DFT results

formula & space group & method & average volume per atom [Å³/atom] \\
\hline
orthorhombic MnNa$_{4}$O$_{4}$ & Fmm2 & r²SCAN+U & 12.9 \\
orthorhombic BOTi$_{3}$ & Cmcm & PBEsol & 11.2 \\